First-principles data

crystal & system & theory & remark & result \\
\hline
Co(C5H7O2)2 adsorbed on Al/Co-terminated CoAl(110) & acac: acetylacetonate & rev-vdW-DF2 & the program warned about an electronic state & shortest Co_ads–Co_surf distance 2.75 Å; shortest C-Al distance (adsorbate C, surface Al) 2.42 Å \\
Co(CO)4 adsorbed on Co/Si-terminated CoSi(100) precovered with 12.8 H per nm² & 1.17 nm² cell & rev-vdW-DF2 & the layer rearranges into a higher form than its reference, and a lower one may exist; it may split as it lands & shortest Co_ads–Co_surf distance 2.62 Å; shortest Co-Si distance (adsorbate Co, surface Si) 2.65 Å; shortest C-Co distance (adsorbate C, surface Co) 1.81 Å; shortest C-Si distance (adsorbate C, surface Si) 2.36 Å; shortest O-Si distance (adsorbate O, surface Si) 1.83 Å; longest Co-C bond length in the adsorbate 1.82 Å \\